Computed values

ZnIn2S2TeSe (P1); DFT-LDA (remark: doubtful: it includes the strain energy of another functional's geometry); excess enthalpy over a mechanical mixture of P1 ZnIn2S2Se2 and P1 ZnIn2S2Te2: 2.829 meV/atom